Computed values

| Formula | Symmetry | System | Functional | Remark | Result |
|---|---|---|---|---|---|
| GaLiSTe | Cc | - | SevenNet-l3i5 (machine-learned potential) | - | enthalpy of formation -0.81 eV per atom |
| HgCdSTe | Cm | shear strain of +1.2% between the [010] and [001] directions | Stillinger-Weber (force field) | without LO-TO splitting | maximum zone-center phonon frequency (no LO-TO splitting) 344 1/cm |